{"compound": "Sr4Cu2O7", "space_group": "P21/c", "system": "Cu on Sr's site, site 4e at 0.29 0.22 0.21", "method": "r²SCAN with HSE06 band edges", "remark": "further charges may be stable", "unpaired electrons (charge +1)": 0.00, "unpaired electrons (charge 0)": 1}
{"compound": "monoclinic Ag2MgSiSe3S", "space_group": "#8", "system": "vacancy on the S sublattice", "method": "r²SCAN with HSE06 band edges", "unpaired electrons (charge +2)": 0.00, "unpaired electrons (charge 0)": 0.00, "unpaired electrons (charge -1)": 1}
{"compound": "Sr(NO3)2", "space_group": "Pa-3", "system": "Li on Sr's site", "method": "r²SCAN with HSE06 band edges", "remark": "further charges may be stable", "unpaired electrons (charge 0)": 1, "unpaired electrons (charge -1)": 0.00}
{"compound": "Pr4Ga2O9", "space_group": "P21/c", "system": "O vacancy, site 4e at 0.42 0.0 0.11", "method": "r²SCAN with HSE06 band edges", "remark": "further charges may be stable", "unpaired electrons (charge +2)": 0.00, "unpaired electrons (charge +1)": 1, "unpaired electrons (charge 0)": 0.00}
{"compound": "orthorhombic aluminum tetraoxycarbide (Al4CO4)", "space_group": "#36", "system": "vacancy on the Al sublattice, site multiplicity 8, Wyckoff letter b, coordinates 0.23, 0.34, 0.79", "method": "r²SCAN with HSE06 band edges", "remark": "further charges may be stable", "unpaired electrons (charge +3)": 0.00, "unpaired electrons (charge +2)": 1, "unpaired electrons (charge +1)": 0.00, "unpaired electrons (charge -2)": 1}
{"compound": "Mg5SeS4", "space_group": "I4/mmm", "system": "Mg vacancy, site 2a at 0 0 0", "method": "r²SCAN with HSE06 band edges", "unpaired electrons (charge -1)": 1, "unpaired electrons (charge -2)": 0.00}
{"compound": "cubic perovskite barium zirconate", "system": "vacancy on the O sublattice", "method": "r²SCAN with HSE06 band edges", "remark": "further charges may be stable", "unpaired electrons (charge +2)": 0.00, "unpaired electrons (charge +1)": 1, "unpaired electrons (charge 0)": 0.00}
{"compound": "monoclinic calcium bismuth gallium oxide Ca2BiGaO6", "space_group": "#14", "system": "Sn on the Bi site", "method": "r²SCAN with HSE06 band edges", "remark": "further charges may be stable", "unpaired electrons (charge +1)": 0.00, "unpaired electrons (charge 0)": 1, "unpaired electrons (charge -1)": 0.00}